{"formula": "baddeleyite-type HfO2", "case": "Rh_i defect, net magnetization 0 μB (q = +3), 1 μB (q = +2)", "xc": "HSE06 hybrid DFT", "remark": "a lower electronic state was found; the host also self-traps holes; such barriers missed their lab check, and real ones can be far lower", "classical hole trapping barrier from configuration-coordinate potential energy curves, defect charge +2 before capture [eV]": 0.03, "Marcus-theory energy barrier to hole capture, initial charge +2 [eV]": 0.04}